DFT results

At the PBEsol+DMFT level, a neutral Ru vacancy (site 1 of 2) in Ti6Ru7Al16 in Fm-3m (29-atom cell) shows a largest lasting moment of a d shell in the paramagnet of 0.341 μB and a largest instantaneous moment of a d shell of 1.662 μB.

According to SevenNet-l3i5 (machine-learned potential), ZrCr₂Al₄ in #139 (remark: without LO-TO splitting) has a top optical phonon of 445 cm⁻¹.

According to r2SCAN+rVV10, the (11-20) surface of CaYSeS in #160 (t_film = 7.9 Å) has a density of states within about 0.2 eV of the Fermi level of 0.564 states/eV per atom.

At the PET-OMAD-S (machine-learned potential) level, TiTa₂NbC₄ in #99 (remark: without LO-TO splitting) shows a top optical phonon of 698 cm⁻¹.

At the GGA-PBEsol level, Hf4InN in P2/m (remark: doubtful: the average over energy may be far from the value at the Fermi level itself, and can even change the other way) shows a density of states within about 0.4 eV of the Fermi level of 0.617 states/eV per atom.

At the r2SCAN+SOC level, the (10-10) surface of Mg3Y3PtSi2 in P-62m (18.6 Å film) shows a calculated band gap of 0.00 eV.

According to HSE12s, Lu substituting for Y (6-fold site) in Y7RuI12 in R-3 (1 in 14) has a net spin moment of the cell of 2 μB and a largest spin moment on one atom of 0.139 μB.

At the WC level, a neutral Nb-on-W antisite in TiNbWN₃ in #156 (24 atoms per supercell) shows a density of states within about 0.4 eV of the Fermi level of 0.320 states/eV per atom.

At the HSE level, a Ru atom occupying a Sn lattice site (10-fold site) in Pt₂Sn₃ in #194 (5.56% Ru doping) shows a density of states within about 0.4 eV of the Fermi level of 0.297 states/eV per atom.

At the r²SCAN level, the (110) surface of K₂OsBr₆ in #12 (t_film = 11.7 Å) shows an ionization potential of 5.46 eV.

According to mBEEF, a neutral Ni-on-Ge antisite (9-fold site) in Sc₃Ni₄Ge₄ in #71 (33 atoms per supercell) (remark: doubtful: the average over energy may be far from the value at the Fermi level itself, and can even change the other way) has a density of states within about 0.4 eV of the Fermi level of 0.557 states/eV per atom.

According to vdW-DF3-opt2, ordered PbSi₀.₅Ge₀.₅O₃ in #225 has a bulk modulus of 188 GPa.